Calculated properties

Within GGA-PBEsol, a sheet of Pt3PdSe8 is found to have an ionisation energy of 5.7 eV.
A P dopant on a C site (PC) in hexagonal BiC₂GeSc₄ in P6̄m2 (1 of 8 replaced) was studied in vdW-DF2 (remark: doubtful: it includes the strain energy of another functional's geometry), where its ΔE_sub equals -0.5 eV.
Within SG4, a neutral Ge vacancy (site 3 of 3) in Ge5Se6 in C2/m (33-atom cell) is found to have an electronic density of states near the Fermi level (within about 0.4 eV) of 0.438 states/eV per atom.
A neutral As-on-S antisite in LaAsS in Pnma (48-atom cell, from the pure elements) was studied in r²SCAN, where its defect formation energy equals 3.0 eV.